First-principles data

Within PBE+D3(BJ), tetragonal SnCuO2 (P4mm, #99) is found to have a compression modulus of 39 GPa.